We ran r²SCAN+rVV10 on SrSn8 (P-3m1) (no spin) and found that its D_calc is 5.59 g/cc, its cohesive energy is 3.48 eV/atom and its N(EF) is 0.054 per eV per atom.
We ran r²SCAN+rVV10 on ZrAg4As3 (P21/c) and found that its total magnetic moment per atom is 0.00 μB/atom.
We ran r²SCAN+U on MnOs2O6 (P-31m) (remark: the magnetic order is undecided) and found that its highest magnetic moment on any atom is 4.06 μB, its magnetic polarization J is 0.11 T and its energetic preference for ferromagnetism over the lowest-lying alternative ordering is -203 meV per magnetic atom.
We ran r²SCAN+U on manganese metasilicate clinopyroxene and found that its D_calc is 3.78 g/cc and its energy relative to competing phases is -1 meV per atom. In experiments on it, the density is 3.819 g/cm³ (primitive clinopyroxene).
We ran r2SCAN on V2Mn3 (C2/m) and found that its K0 is 95 GPa.
We ran r²SCAN+rVV10 on MnSi2Bi (P4/mmm) and found that its formation enthalpy is -0.14 eV/atom.
We ran r²SCAN+U on Ru2VO6 (P42/mnm) and found that its formation enthalpy is -1.66 eV/atom.
When Be4P2Te (P42/nmc) is calculated with r²SCAN+rVV10, the modulus of rigidity (G) is 63 GPa and the E is 151 GPa.
We ran HSE06 on CsFeO2 (Fd-3m) and found that its total magnetic moment per atom is 0.00 μB/atom.
We ran r2SCAN on Zn2PN3 (Cc) and found that its mean atomic volume is 10.4 Å3/atom.
We ran r²SCAN+rVV10 on Bi2MnHfS6 (Pbcn) and found that its mean atomic volume is 22.1 Å3/atom.
When Ga2CrO5 (P2/m) is calculated with r²SCAN+U (remark: the magnetic order is undecided), the highest magnetic moment on any atom is 2.16 μB, the magnetic polarization J is 0.27 T, the absolute value of the spin polarization at EF is 100 % and the energetic preference for ferromagnetism over the lowest-lying alternative ordering is 1 meV per magnetic atom.
We ran HSEsol on MnAs2O4 (P42/mbc) and found that its mean atomic volume is 14.7 Å3/atom.
When MgAu2S2 (Pna21) is calculated with r²SCAN+rVV10, the D_calc is 7.10 g/cc, the energy relative to competing phases is 67 meV per atom and the cohesive energy is 3.77 eV/atom.
We ran r²SCAN+DMFT at 600 K with U = 6.5 eV, paramagnetic on CaTiO2 (R-3m) (u: 6.5, double counting: following, bands: r2scan, kelvin: 600) and found that its largest long-lived local moment along one axis in paramagnetic DMFT is 1.87 μB and its largest single-axis instantaneous local moment from dynamical mean-field theory is 2.01 μB.
When lead dioxide (Fm-3m) is calculated with r²SCAN+rVV10, the K0 is 169 GPa. In the lab, it shows a bulk modulus of 181 GPa (CaF2 type).
When MnFeVO5 (Pnma) is calculated with r²SCAN+U, the formation enthalpy is -2.08 eV/atom.
We ran r²SCAN+rVV10 on Ba2Sr2BiSbTe (I212121) and found that its D_calc is 5.60 g/cc, its energy relative to competing phases is 13 meV per atom and its cohesive energy is 3.79 eV/atom.
When copper(II) arsenate (P-1) is calculated with r²SCAN+rVV10, the D_calc is 5.18 g/cc and the cohesive energy is 4.29 eV/atom. In the lab, Cu3(AsO4)2 (synthetic monoclinic P21/c) shows a density of 5.032 g/cm³ (X-ray density from cell).
We ran r²SCAN+D4 on TeSe2 (P31) and found that its theoretical band-gap energy is 0.63 eV.
When strontium peroxide (P-6m2) (wavelength: 589) is calculated with HSE06, the 589 nm refractive index calculated with the HSE06 hybrid functional is 1.68 and the Δn at 589 nm (HSE06 bands) is 0.176.
We ran r2SCAN on Ti2FeCoSi (Cm) and found that its total magnetic moment per atom is 0.24 μB/atom.
When K5Ag6TbCu2F32 (P2) is calculated with HSE06 (remark: 4f levels left out), the theoretical band-gap energy is 3.73 eV.
When the (112) face of Nb2Mn (I4/mmm) (no spin) is calculated with r2SCAN, the specific surface energy is 2.69 J/m^2.